## Ca2MnRhO6 [P21/m]
r2SCAN+U results
remark: may be too low, without LO-TO splitting
phonon cutoff frequency: 638 cm⁻¹

## AgCd2GaTe4 [I-42m], mobile holes (h⁺)
HSE06+SOC results
maximum PF/τ at 300 K: 5.6 ×10¹⁰ W/(m K² s)
maximum PF/τ at 600 K: 17 ×10¹⁰ W/(m K² s)
maximum PF/τ at 900 K: 30 ×10¹⁰ W/(m K² s)

## OsSbS [P21/c]
r2SCAN results
volume: 18.7 Å3/atom

## Nb4GaSnC2 [P-6m2]
PBEsol+SOC results
superconducting critical temperature Tc at μ* = 0.10: 2.4 K
superconducting critical temperature Tc at μ* = 0.16: 0.65 K

## KNaNdNbO5 [P4/nmm], T = 300 K
r2SCAN results
frequency below which phonons contribute 50% of κL: 50 cm⁻¹
frequency below which phonons contribute 90% of κL: 308 cm⁻¹

## CaAl2SiO6 [C2]
HSE06 results
ion-clamped dielectric constant: 2.91
refractive index n: 1.71
double refraction: 0.031
sub-gap reflectivity R: 0.068
αe: 9.79 Å³ per formula unit
measured: CaAl2SiO6 (clinopyroxene, C2/c): refractive index = 1.71 (at 589 nm, least principal value)

## Ca2V3O8 [C2/m]
r2SCAN+U results
mean phonon frequency ⟨ω⟩ for Ca atoms: 226 cm⁻¹
mean phonon frequency ⟨ω⟩ for V atoms: 304 cm⁻¹
mean phonon frequency ⟨ω⟩ for O atoms: 440 cm⁻¹

## grumiplucite (Bi2HgS4), T = 300 K
r2SCAN+rVV10 results
lattice thermal conductivity (kL): 1.6 W/mK
lattice thermal conductivity without isotope scattering: 1.6 W/mK
lattice thermal conductivity of a polycrystal with 100 nm grains: 1.2 W/mK
thermal diffusivity of the lattice: 1.0 mm²/s
CV: 1.54 MJ/(m³ K)
heat-capacity-weighted anharmonic linewidth (% of frequency): 3.8

## CsTe2O6 [R-3m]
r2SCAN results
square root of the c-axis mean-square displacement (MSD) of Cs at 298 K: 0.141 angstrom
rms vibrational amplitude of cesium in a direction perpendicular to c at 298 K: 0.144 angstrom
square root of the c-axis mean-square displacement (MSD) of Te at 298 K: 0.062 angstrom
rms vibrational amplitude of tellurium in a direction perpendicular to c at 298 K: 0.059 angstrom
square root of the c-axis mean-square displacement (MSD) of O at 298 K: 0.101 angstrom
rms vibrational amplitude of oxygen in a direction perpendicular to c at 298 K: 0.096 angstrom

## RbCd(CO3)F [P-6m2]
r2SCAN results
remark: has imaginary modes
ion-clamped dielectric constant: 2.71
refractive index n: 1.65
double refraction: 0.143
sub-gap reflectivity R: 0.060
αe: 8.86 Å³ per formula unit
highest LO frequency of the IR-active modes: 1543 cm⁻¹

## collinsite (Ca2Mg(PO4)2·2H2O), electron transport
HSE06+SOC results
600 K Seebeck coefficient when doped to 1e+18 carriers per cubic centimeter: -488 μV K⁻¹
600 K Seebeck coefficient when doped to 1e+19 carriers per cubic centimeter: -293 μV K⁻¹
600 K Seebeck coefficient when doped to 1e+20 carriers per cubic centimeter: -120 μV K⁻¹

## ordered Sn0.5Ge0.25Si0.25 [I-42d], T = 300 K
r2SCAN results
cubic anharmonic force as a percentage of the harmonic force at classical thermal displacements: 16
% of heat-carrying phonon scattering from 4ph processes: 21
coherences' conductivity κC as a percentage of total lattice thermal conductivity: 0.00

## HgCd3Se4 [P-43m]
r2SCAN+rVV10 results
remark: without LO-TO splitting
highest optical phonon frequency at Γ: 186 cm⁻¹

## Y2(CN2)3 (yttrium carbodiimide) [C2/m]
r2SCAN results
square root of the 1D mean-square displacement of C at 0 K: 5.6 pm
square root of the 1D mean-square displacement of C at 300 K: 8.4 pm
square root of the 1D mean-square displacement of N at 0 K: 6.1 pm
square root of the 1D mean-square displacement of N at 300 K: 9.5 pm
square root of the 1D mean-square displacement of Y at 0 K: 3.6 pm
square root of the 1D mean-square displacement of Y at 300 K: 7.3 pm

## HgCd3S4 [P-43m]
HSE06+SOC results
intrinsic thermopower at 900 K: -581 μV K⁻¹

## La3MoO7 [P212121]
r2SCAN+U and HSE06 results
ion-clamped dielectric constant: 4.52
lattice contribution to the static dielectric constant: 23.3
refractive index n: 2.12
double refraction: 0.067
sub-gap reflectivity R: 0.130
αe: 21.2 Å³ per formula unit